O vacancy close to the Si(111)/SiO2 interface, 2.5 Å into the amorphous SiO2 from interface 2, at a site bonded to 2 Si by r²SCAN (remark: one site in one model; a metastable level in HSE06; the carrier is trapped on other atoms nearby; its rebonding leaves an atom further out short of a bond; the defect moves or rebonds away from this site; the same calculation in HSE06 missed its lab check) → energy of the +2/+1 charge transition level above the valence-band maximum of silicon 0.20 eV